First-principles data

Q: What does rVV10 give for F2 Ni1 O2 (P-1)?
A: The theoretical smallest valence-to-conduction band gap at the same k-point is 0.756 eV.

Task: estimate the TPSSh result for ferroelectric LiNbO3.
Answer: theoretical smallest valence-to-conduction band gap at the same k-point 4.646 eV
Experimentally, it has a smallest direct gap of 4.0 eV (single crystal, 298 K, direct transition).

Q: What does DFT-PBEsol give for tetragonal perovskite PbTiO3 (biaxially strained by +4.5% in the (110) plane, cell otherwise fixed)?
A: The theoretical smallest valence-to-conduction band gap at the same k-point is 2.452 eV.

Task: estimate the HSE06+D3(BJ) result for C5 P4 (R3c).
Answer: theoretical smallest valence-to-conduction band gap at the same k-point 3.553 eV